First-principles data

We ran rev-vdW-DF2//PBE0-D3(BJ) on the gas-phase reaction CH3N(CH3)CHCH2 → HN(CH3)2 + C2H2 (remark: not checked against measurements) and found that its reaction enthalpy at 298 K is 180.5 kJ/mol.